First-principles data

Task: estimate the PBE result for selenium substituting for nitrogen (Se_N) in willemite-II trisilicon tetranitride (I-43d, #220) (1/16 substitution).
Answer: a-axis length 6.619 Å, mean dopant-site bond length (CN = 3) 2.253 Å and lattice volume change on a per-atom basis 6.166 %

Q: What does rev-vdW-DF2 give for sulfur substituting for selenium (S_Se) (6-fold site) in GeSb2Se2Te2 (R3m, #160) (1/8 substitution)?
A: The a-axis length is 4.143 Å, the unit-cell edge length c is 39.99 Å, the mean dopant-site bond length (CN = 6) is 2.961 Å and the lattice volume change on a per-atom basis is -0.618 %.

Task: estimate the PBEsol result for WMo2C3 (P-6m2, #187).
Answer: a-axis length 2.894 Å and unit-cell edge length c 8.441 Å

Q: What does PBEsol give for WMoSi4 (P21/m, #11)?
A: The a-axis length is 4.521 Å, the unit cell dimension b is 4.528 Å, the unit-cell edge length c is 7.836 Å, the density is 8.119 g/cc, the average nearest-neighbor distance is 2.591 Å and the β (conventional cell) is 90.08 deg.

Q: What does PBE+D3(BJ) give for NbMoS3Se (Cm)?
A: The a-axis length is 12.02 Å, the unit cell dimension b is 3.264 Å, the unit-cell edge length c is 5.658 Å, the density is 5.509 g/cc, the average nearest-neighbor distance is 2.436 Å and the β (conventional cell) is 98.64 deg.

Task: estimate the PBEsol result for Fe2CoNiB4 (Pm, #6).
Answer: a-axis length 3.940 Å, unit cell dimension b 2.986 Å, unit-cell edge length c 5.207 Å and β (conventional cell) 90.85 deg

Task: estimate the PBE result for GaBP2 (R3m, #160) ((0001) biaxial strain ε = +1% (a {111} plane of the underlying cubic structure)).
Answer: a-axis length 3.581 Å and unit-cell edge length c 17.67 Å

Task: estimate the PBE+D3(BJ) result for HfZrS2Se2 (P2/m, #10).
Answer: a-axis length 5.938 Å, unit cell dimension b 3.676 Å, unit-cell edge length c 6.346 Å, density 5.897 g/cc, average nearest-neighbor distance 2.583 Å and β (conventional cell) 91.32 deg

Q: What does PBE give for MgMn2Te3 (P-3m1)?
A: The a-axis length is 4.171 Å and the unit-cell edge length c is 19.90 Å.

Task: estimate the r2SCAN result for Mg2CdSe2S (Cmc21, #36).
Answer: a-axis length 12.54 Å, unit cell dimension b 7.262 Å and unit-cell edge length c 6.805 Å

Q: What does PBE+D3(BJ) give for antimony substituting for tungsten (Sb_W) in WMoS2Se2 (P-6m2, #187) (1/4 substitution)?
A: The a-axis length is 3.301 Å, the unit-cell edge length c is 12.25 Å, the mean dopant-site bond length (CN = 6) is 2.561 Å and the lattice volume change on a per-atom basis is 4.067 %.

Q: What does PBE+D3(BJ) give for bismuth substituting for selenium (Bi_Se) (site 3 of 5) in W4Se5S3 (Cm, #8) (1/10 substitution)?
A: The a-axis length is 26.26 Å, the unit cell dimension b is 3.234 Å, the unit-cell edge length c is 5.592 Å, the mean dopant-site bond length (CN = 3) is 2.876 Å and the lattice volume change on a per-atom basis is 2.444 %.

Task: estimate the PBEsol result for rutile titanium(IV) oxide.
Answer: a-axis length 4.594 Å and unit-cell edge length c 2.940 Å
Experimentally, it has a = 4.58, c = 2.95 Å (rutile).

Q: What does PBE give for calcium substituting for barium (Ca_Ba) in barium metaantimonate (BaSb2O6) (P-31m, #162) (1/6 substitution)?
A: The a-axis length is 5.383 Å, the unit-cell edge length c is 5.732 Å, the mean dopant-site bond length (CN = 6) is 2.603 Å and the lattice volume change on a per-atom basis is -2.146 %.

Task: estimate the r2SCAN result for P substituting for S in SnS2 (I41/amd) (1 in 16).
Answer: a-axis length 7.407 Å, unit-cell edge length c 10.48 Å, mean dopant-site bond length (CN = 3) 2.584 Å and lattice volume change on a per-atom basis 1.328 %

Task: estimate the r2SCAN result for V substituting for Hf in cubic SrHfO3 (Pm-3m) (1 in 8).
Answer: a-axis length 4.077 Å and lattice volume change on a per-atom basis -2.087 %